DFT-r2SCAN gives a Zn atom (bonded to 5 O; 3.86 Å from the defect) at an O vacancy (charge 0; the missing O was bonded to 1 In and 3 Zn; nearest metals In at 1.5 Å, Zn at 1.7 Å, Zn at 2.4 Å, Zn at 2.4 Å and In at 3.4 Å) in indium zinc oxide (amorphous, 1 In per 1 Zn) (remark: such values missed their lab check; a learned potential made the glass) a ⁶⁷Zn NMR quadrupolar coupling parameter C_Q of 21.0 MHz and a ηQ of 0.83.

HSE06 on r2SCAN geometries predicts that a Zn atom (bonded to 4 O; to 5 O without the defect; 2.69 Å from the defect) at interstitial H (charge +1; as a hydroxyl; nearest metals Ga at 2.5 Å, Zn at 2.5 Å, Zn at 2.6 Å, Zn at 2.7 Å and In at 2.8 Å) in amorphous indium gallium zinc oxide with an atomic ratio of In:Ga:Zn = 1:1:4 (remark: such values missed their lab check; a learned potential made the glass) has a ⁶⁷Zn NMR quadrupolar coupling parameter C_Q of 16.7 MHz.

DFT-r2SCAN predicts that a Zn atom (bonded to 4 O; 3.41 Å from the defect) at an O vacancy (charge +2; the missing O was bonded to 2 In and 1 Ga; nearest metals In at 2.2 Å, In at 2.5 Å, Ga at 3.0 Å, Ga at 3.1 Å and In at 3.3 Å) in amorphous indium gallium zinc oxide with an atomic ratio of In:Ga:Zn = 3:1:2 (remark: such values missed their lab check; a learned potential made the glass; includes a lasting rearrangement of the glass) has a ⁶⁷Zn NMR quadrupolar coupling parameter C_Q of 17.5 MHz and a ηQ of 0.56.

DFT-r2SCAN predicts that a Zn atom (bonded to 5 O; to 6 O without the defect; 2.84 Å from the defect) at an O vacancy holding two H (charge +2; as one H on metal and a hydroxyl; the missing O was bonded to 2 In and 2 Zn; nearest metals In at 2.2 Å, In at 2.6 Å, Zn at 2.7 Å, Zn at 3.0 Å and In at 3.8 Å) in amorphous indium gallium zinc oxide with an atomic ratio of In:Ga:Zn = 2:1:2 (remark: such values missed their lab check; a learned potential made the glass; the structure isn't a minimum in HSE06) has a ⁶⁷Zn NMR quadrupolar coupling parameter C_Q of -30.0 MHz and a ηQ of 0.84.

LAK on r2SCAN geometries gives a Zn atom (bonded to 4 O; 3.18 Å from the defect) at interstitial H (charge -1; as H on metal; nearest metals Zn at 1.7 Å, Zn at 1.8 Å, Zn at 2.7 Å, Zn at 3.1 Å and Zn at 3.2 Å) in amorphous indium gallium zinc oxide with an atomic ratio of In:Ga:Zn = 5:1:6 (remark: such values missed their lab check; a learned potential made the glass; usually not the lowest form at this charge) a ⁶⁷Zn NMR quadrupolar coupling parameter C_Q of -21.4 MHz.

HSE06 on r2SCAN geometries predicts that a Zn atom (bonded to 4 O; to 5 O without the defect; 3.73 Å from the defect) at an O vacancy holding two H (charge +2; as one H on metal and a hydroxyl; the missing O was bonded to 2 In and 1 Ga; nearest metals Ga at 1.8 Å, In at 2.3 Å, In at 2.4 Å, Ga at 3.2 Å and In at 3.4 Å) in amorphous InGaZnO4 with a low mass density of 5.24 g cm⁻³ (remark: such values missed their lab check; a learned potential made the glass) has a ⁶⁷Zn NMR quadrupolar coupling parameter C_Q of 16.8 MHz.

DFT-r2SCAN gives a Zn atom (bonded to 4 O; to 5 O without the defect; 2.27 Å from the defect) at an O vacancy (charge 0; the missing O was bonded to 1 In and 3 Zn; nearest metals In at 1.6 Å, Zn at 1.8 Å, Zn at 2.3 Å, Zn at 2.4 Å and Ga at 3.6 Å) in amorphous indium gallium zinc oxide with an atomic ratio of In:Ga:Zn = 1:1:2 (remark: such values missed their lab check; a learned potential made the glass) a ⁶⁷Zn NMR quadrupolar coupling parameter C_Q of 22.7 MHz and a ηQ of 0.18.

LAK on r2SCAN geometries predicts that a Zn atom (bonded to 4 O; 2.98 Å from the defect) at interstitial H (charge -1; as H on metal; nearest metals In at 1.8 Å, Zn at 2.3 Å, In at 2.8 Å, Zn at 3.0 Å and Zn at 3.1 Å) in amorphous indium gallium zinc oxide with an atomic ratio of In:Ga:Zn = 4:2:3 (remark: such values missed their lab check; a learned potential made the glass; usually not the lowest form at this charge) has a ⁶⁷Zn NMR quadrupolar coupling parameter C_Q of -13.7 MHz.

HSE06 on r2SCAN geometries gives a Zn atom (bonded to 4 O at 1.92 to 2.01 Å) in amorphous indium gallium zinc oxide with an atomic ratio of In:Ga:Zn = 3:1:1 (defect-free quenched configuration #3) (remark: such values missed their lab check; a learned potential made the glass; the sign means little, as η is near 1) a ⁶⁷Zn NMR quadrupolar coupling parameter C_Q of -15.1 MHz.

HSE06 on r2SCAN geometries predicts that a Zn atom (bonded to 4 O; to 5 O without the defect; 2.27 Å from the defect) at an O vacancy holding one H (charge +1; as H on metal; the missing O was bonded to 4 Zn; nearest metals Zn at 1.8 Å, Zn at 1.8 Å, Zn at 2.4 Å, Zn at 2.9 Å and Zn at 3.1 Å) in indium zinc oxide (amorphous, 1 In per 5 Zn) (remark: such values missed their lab check; a learned potential made the glass) has a ⁶⁷Zn NMR quadrupolar coupling parameter C_Q of -21.8 MHz.

LAK on r2SCAN geometries predicts that a Zn atom (bonded to 5 O at 1.97 to 2.45 Å) in gallium zinc oxide (amorphous, 1 Ga per 2 Zn) (defect-free quenched configuration #2) (remark: such values missed their lab check; a learned potential made the glass) has a ⁶⁷Zn NMR quadrupolar coupling parameter C_Q of 28.6 MHz.

HSE06 on r2SCAN geometries gives a Zn atom (bonded to 4 O; 3.35 Å from the defect) at an O vacancy holding one H (charge +1; as H on metal; the missing O was bonded to 1 In and 2 Ga; nearest metals Ga at 2.0 Å, In at 2.0 Å, Ga at 2.4 Å, Ga at 3.5 Å and Zn at 3.5 Å) in amorphous In-Ga-Zn oxide (In:Ga:Zn = 2:3:1) (remark: such values missed their lab check; a learned potential made the glass) a ⁶⁷Zn NMR quadrupolar coupling parameter C_Q of -24.3 MHz.

LAK on r2SCAN geometries gives a Zn atom (with a share of the trapped electrons; neighbours O at 1.94, 2.03 and 2.20 Å; nearest metal Ga at 2.57 Å; 1.75 Å from the defect) at an O vacancy (charge 0; the missing O was bonded to 2 Ga and 2 Zn; nearest metals Zn at 1.7 Å, Ga at 1.8 Å, Ga at 1.8 Å, Zn at 2.6 Å and Zn at 3.1 Å) in gallium zinc oxide (amorphous, 1 Ga per 1 Zn) (remark: such values missed their lab check; a learned potential made the glass) a ⁶⁷Zn NMR quadrupolar coupling parameter C_Q of 20.8 MHz and a ηQ of 0.75.

DFT-r2SCAN predicts that a Zn atom (bonded to 4 O at 1.90 to 2.08 Å) in indium zinc oxide (amorphous, 1 In per 3 Zn) (defect-free quenched configuration #2) (remark: such values missed their lab check; a learned potential made the glass) has a ⁶⁷Zn NMR quadrupolar coupling parameter C_Q of -27.8 MHz and a ηQ of 0.13.

r2SCAN with semicore states gives a Zn atom (bonded to 4 O at 1.92 to 2.13 Å) in amorphous indium gallium zinc oxide with an atomic ratio of In:Ga:Zn = 2:1:1 (defect-free quenched configuration #3) (remark: such values missed their lab check; a learned potential made the glass) a ⁶⁷Zn NMR quadrupolar coupling parameter C_Q of 20.0 MHz.

LAK on r2SCAN geometries gives a Zn atom (neighbours O at 1.90, 1.91 and 1.95 Å; H at 1.85 Å; nearest metal In at 3.04 Å; 1.85 Å from the defect) at an O vacancy holding two H (charge +2; as one H on metal and a hydroxyl; the missing O was bonded to 2 In and 2 Zn; nearest metals Zn at 1.9 Å, In at 2.0 Å, In at 2.3 Å, Zn at 3.0 Å and Zn at 3.5 Å) in indium zinc oxide (amorphous, 1 In per 2 Zn) (remark: such values missed their lab check; a learned potential made the glass) a ⁶⁷Zn NMR quadrupolar coupling parameter C_Q of 30.5 MHz and a ηQ of 0.49.

LAK on r2SCAN geometries gives a Zn atom (bonded to 4 O; 3.87 Å from the defect) at interstitial H (charge +1; as a hydroxyl; nearest metals Ga at 2.3 Å, Ga at 2.5 Å, Ga at 2.6 Å, In at 2.7 Å and In at 3.5 Å) in amorphous indium gallium zinc oxide with an atomic ratio of In:Ga:Zn = 2:2:1 (remark: such values missed their lab check; a learned potential made the glass; includes a lasting rearrangement of the glass) a ⁶⁷Zn NMR quadrupolar coupling parameter C_Q of 27.3 MHz.

LAK on r2SCAN geometries predicts that a Zn atom (bonded to 4 O; 3.87 Å from the defect) at interstitial H (charge -1; as a hydroxyl; nearest metals Ga at 2.4 Å, Ga at 2.4 Å, In at 2.6 Å, In at 2.6 Å and Ga at 3.0 Å) in amorphous indium gallium zinc oxide with an atomic ratio of In:Ga:Zn = 1:3:2 (remark: such values missed their lab check; a learned potential made the glass; it may ionize in a larger cell; metals trap two of the electrons, and in HSE06 such forms are almost never as stable as charge +1) has a ⁶⁷Zn NMR quadrupolar coupling parameter C_Q of -23.2 MHz.

HSE06 on r2SCAN geometries predicts that a Zn atom (bonded to 4 O; 2.83 Å from the defect) at interstitial H (charge -1; as H on metal; nearest metals In at 1.8 Å, In at 2.1 Å, Zn at 2.2 Å, Zn at 2.8 Å and Ga at 3.0 Å) in amorphous indium gallium zinc oxide with an atomic ratio of In:Ga:Zn = 4:1:1 (remark: such values missed their lab check; a learned potential made the glass; the structure isn't a minimum in HSE06; usually not the lowest form at this charge) has a ⁶⁷Zn NMR quadrupolar coupling parameter C_Q of 23.9 MHz.